{"compound": "rhombohedral Na₃Ag₃ZnCl₈", "space_group": "R3̄m, rhombohedral", "method": "r²SCAN", "electrons per atom (filled shells, Ag 4d)": 9.9, "band centre from the valence band top (filled shells, Ag 4d) [eV]": -1.47, "electrons per atom (filled shells, Zn 3d)": 10, "band centre from the valence band top (filled shells, Zn 3d) [eV]": -5.77, "electrons per atom (filled shells, Cl 3p)": 5.7, "band centre from the valence band top (filled shells, Cl 3p) [eV]": -2.56}